| compound | space group | functional | result |
|---|---|---|---|
| intermetallic BaGa$_{3}$Mg | I4mm | PET-OMAD-S (machine-learned potential) | Voigt–Reuss–Hill shear modulus 9.70 GPa; Hill-averaged Young's modulus 26.98 GPa; elastic stiffness coefficient c$_{11}$ 63.41 GPa; elastic stiffness coefficient c$_{12}$ 20.86 GPa; elastic stiffness coefficient c$_{13}$ 33.37 GPa; elastic stiffness coefficient c$_{33}$ 70.29 GPa |
| intermetallic LaYAgZn | F-43m | PET-OMat-S (machine-learned potential) | mean atomic volume 26 Å³ per atom |